Calculated properties

SnZr2MoS8 (C2/m), neutral Zr vacancy, 24-atom cell, from the pure elements by DFT (r2SCAN) → formation energy 7.20 eV
Zn6TaTi2 (P6/mmm), (10-10) surface, 12.6 Å film by optPBE-vdW → density of states within about 0.2 eV of the Fermi level 0.984 states/eV per atom
Cd2Rb2SSe2 (C2/m), neutral cadmium vacancy (VCd), 28-atom cell by DFT (PBEsol) (remark: doubtful: the moment doesn't fit the electron count, so bands are partly filled on this k-mesh) → net spin moment of the cell 1.144 μB, largest spin moment on one atom 0.256 μB
ordered Zr0.5Ti0.5FeIrAl (P-4m2), neutral iridium vacancy (VIr), 32-atom cell, from the pure elements by DFT (r2SCAN) (remark: doubtful: a missing or small moment may come from starting with too little spin, or none) → formation energy 3.85 eV